SrW2O6 [C2/m], -1.5% biaxial strain in the (001) plane; DFT-HSE06; longest O–neighbour distance in the first coordination sphere 2.085 angstrom; ε_⊥ (normal to the (001) plane) 1.277 %
perovskite LaLuO3, +2% uniaxial strain along [100]; DFT-r2SCAN; longest O–neighbour distance in the first coordination sphere 2.545 angstrom; strain averaged over the two transverse directions -0.620 %
SrV2O6 [C2/m], at 6 GPa; DFT-r2SCAN; longest O–neighbour distance in the first coordination sphere 2.062 angstrom; relative change in volume ΔV/V_0 -6.707 %
ordered MgScMo0.5W0.5O4 [C2/m], +0.75% uniaxial strain along [010]; DFT-HSE06 (remark: not the ground state); longest O–neighbour distance in the first coordination sphere 2.143 angstrom; strain averaged over the two transverse directions -0.232 %
Lu3CuO6 [P-1]; DFT-HSE06; longest O–neighbour distance in the first coordination sphere 2.267 angstrom
La4Se3O4 [Amm2], -2.4% biaxial strain in the (010) plane; DFT-r2SCAN; longest O–neighbour distance in the first coordination sphere 2.448 angstrom; ε_⊥ (normal to the (010) plane) 1.574 %
Sc4La3BiO12 [P1]; DFT-r2SCAN; longest O–neighbour distance in the first coordination sphere 2.462 angstrom
Ca2CuO3 [Immm]; DFT-r2SCAN; longest O–neighbour distance in the first coordination sphere 1.937 angstrom
N2O [Pnma], at 1 GPa; HSE06+D3; longest O–neighbour distance in the first coordination sphere 1.187 angstrom; relative change in volume ΔV/V_0 -10.30 %
CuAgAl2C2O2Cl8 [P1]; r²SCAN+D3(BJ); longest O–neighbour distance in the first coordination sphere 1.131 angstrom
Sr2Bi2O7 [Imma], -1.6% uniaxial strain along [001]; DFT-HSE06; longest O–neighbour distance in the first coordination sphere 2.132 angstrom; strain averaged over the two transverse directions 0.396 %
IO2F [Cc], +2% biaxial strain in the (010) plane; rVV10; longest O–neighbour distance in the first coordination sphere 1.889 angstrom; ε_⊥ (normal to the (010) plane) -1.535 %
Sr2GeO4 [P21/m], at 6 GPa; DFT-r2SCAN; longest O–neighbour distance in the first coordination sphere 1.763 angstrom; relative change in volume ΔV/V_0 -8.369 %
ordered Mg0.8Zn0.2O [Immm]; DFT-r2SCAN; longest O–neighbour distance in the first coordination sphere 2.138 angstrom
YScGe2O7 [C2], -2.4% biaxial strain in the (001) plane; DFT-HSE06; longest O–neighbour distance in the first coordination sphere 1.750 angstrom; ε_⊥ (normal to the (001) plane) 2.524 %
Pb3O4 [Pbam], +1.5% uniaxial strain along [010]; DFT-r2SCAN; longest O–neighbour distance in the first coordination sphere 2.547 angstrom; strain averaged over the two transverse directions -0.299 %
NS2O [P-1], at 8 GPa; r²SCAN+D3(BJ); longest O–neighbour distance in the first coordination sphere 1.471 angstrom; relative change in volume ΔV/V_0 -24.32 %
beta-SeO2 [Pmc21], +0.8% biaxial strain in the (001) plane; r²SCAN+D3(BJ); longest O–neighbour distance in the first coordination sphere 1.812 angstrom
beta-AgAlO2, +3% uniaxial strain along [001]; DFT-r2SCAN; longest O–neighbour distance in the first coordination sphere 1.768 angstrom; strain averaged over the two transverse directions -1.130 %
AgNCO [Cmcm], +1% biaxial strain in the (100) plane; r²SCAN+D3(BJ); longest O–neighbour distance in the first coordination sphere 1.229 angstrom
AlNbO4 [P2/c], -2% biaxial strain in the (100) plane; DFT-r2SCAN; longest O–neighbour distance in the first coordination sphere 2.159 angstrom; ε_⊥ (normal to the (100) plane) 1.798 %
BeCd2O3 [Imm2], -2.4% biaxial strain in the (001) plane; DFT-HSE06; longest O–neighbour distance in the first coordination sphere 1.797 angstrom; ε_⊥ (normal to the (001) plane) 2.970 %
AgMnO2 [C2/m], +1% biaxial strain in the (100) plane; DFT-r2SCAN (remark: not the ground state); longest O–neighbour distance in the first coordination sphere 2.254 angstrom; ε_⊥ (normal to the (100) plane) -1.213 %
thortveitite-type In2Si2O7, +1% uniaxial strain along [001]; DFT-HSE06; longest O–neighbour distance in the first coordination sphere 1.635 angstrom; strain averaged over the two transverse directions -0.338 %